Simulation summary

[r2SCAN] BSc3Sn (#221): net spin moment = 0.0 μ_B/atom
[r2SCAN+rVV10] BiSbTe3 (P2/m): net spin moment = 0.0 μ_B/atom
[r2SCAN] AgZn2AlO4 (Pmn21): net spin moment = 0.0 μ_B/atom
[r2SCAN] AlCaMg11 (#12): compression modulus = 39 GPa
[r2SCAN] CrNi2S4 (#74), (0 1 1) slab: surface formation energy = 0.8 J/m^2
[r2SCAN] CdSe5Zn4 (#82): volume = 24 Å³ per atom
[r2SCAN] LaMg2Pd (#63): average formation energy E_f for a vacancy set = 1.49 eV
[r2SCAN] CoIr (I41/amd): formation energy = 0.1 eV per atom
[r2SCAN] Fe2NZr4 (#227), (1 1 1) slab: surface formation energy = 2.0 J/m^2
[r2SCAN] Co2HfSi2 (#139): formation energy = -0.7 eV per atom
[r2SCAN+rVV10] Bi8CdGe7Se20 (#156): calculated band-gap energy = 0.7 eV
[r2SCAN] YOS (Cmce), (100) surface: surface formation energy = 0.9 J/m^2
[G0W0@r2SCAN] AlN (#216): quasi-particle gap from single-shot GW = 5.35 eV [experiment: band gap 5.34 eV (zinc blende, indirect)]
[HSE06] CFO3Tl3 (#176): calculated minimum direct band gap = 3.90 eV, bandgap calculated with spin–orbit coupling (SOC) = 3.32 eV
[r2SCAN] GeSc3Se2 (#71) (remark: 85% if the elements aren't told apart): surface area fraction of the dominant form on the equilibrium crystal shape = 51 %
[r2SCAN] B16CoNb15 (#35), (0 1 0) slab: surface formation energy = 3.2 J/m^2
[r2SCAN] BaCaSn (#62), (1 0 1) slab: ionization potential (IP) = 2.6 eV
[r2SCAN] Ag8Ge4Hg3MoO16 (#5), (1 0 0) slab (remark: perhaps lowered by a distortion): surface formation energy = 0.4 J/m^2
[r2SCAN] BiO5PbV (#12), (1 1 -1) slab: surface formation energy = 0.3 J/m^2
[r2SCAN] BeEuGd2O5 (#14): compression modulus = 152 GPa
[r2SCAN] Ga3NbNi12 (#123), (1 1 4) slab: surface formation energy = 2.0 J/m^2
[PBEsol] Mo3V (#225): net spin moment = 0.0 μ_B/atom
[r2SCAN] BTaW (#63), (1 1 1) slab (remark: on (111), next to Ta): H2O dissociation barrier relative to the adsorbed molecule at the r2SCAN level = 0.56 eV, TS energy for H2O bond scission calculated with the r2SCAN meta-GGA = -0.444 eV
[HSE06] Ba3Ga4O9 (#166): calculated band-gap energy = 3.8 eV
[r2SCAN] Ca3Ge3Pd (#63), (0 2 1) slab (remark: on (021), with the saddle 0.08 eV below the gas): H2 dissociation barrier starting from the gas-phase molecule at the r2SCAN level = 0 eV
[r2SCAN] AuErGe (#186): compression modulus = 106 GPa
[r2SCAN] Ta3Te2 (I4/mmm): elastic shear modulus = 26 GPa, elastic modulus = 66 GPa
[r2SCAN] Zr2Ni3 (Cmcm): crystallographic density Dx = 7.94 g/cc, energy relative to competing phases = 94 meV/atom, crystal binding energy relative to isolated atoms = 5.41 eV per atom, total density of states (TDOS) at EF = 0.64 per eV per atom [experiment: Zr2Ni3 (amorphous): density 7.81 g/cm³]
[r2SCAN+rVV10] KAg2AsO4 (I-42m): net spin moment = 0.0 μ_B/atom
[r2SCAN] Bi7NbO28Si8 (#1): volume = 13 Å³ per atom
[r2SCAN] Mo2BC (Cmcm): elastic shear modulus = 196 GPa, elastic modulus = 491 GPa [experiment: Young's modulus 460 GPa (orthorhombic)]
[r2SCAN, with a core hole] Au2O4W (#2), element: W: mean EB(W 4f7/2) with the core hole included = 34.05 eV, ΔEB of W 4f7/2 (max − min over sites) = 0.18 eV